| Compound | Symmetry | Theory | Result |
|---|---|---|---|
| orthorhombic Zr₃In | Pmmm, #47 | GGA-PBEsol | polycrystalline longitudinal sound velocity 4.611 km/s; polycrystalline transverse sound velocity 2.397 km/s; θ_D from elastic constants 286.2 K |
| orthorhombic La₂CuLiSi₂ | Amm2, #38 | GGA-PBEsol | average DOS within approximately ±0.4 eV of the Fermi level 0.424 states/eV per atom; highest Γ-point phonon frequency of the simulation cell 468.2 cm⁻¹ |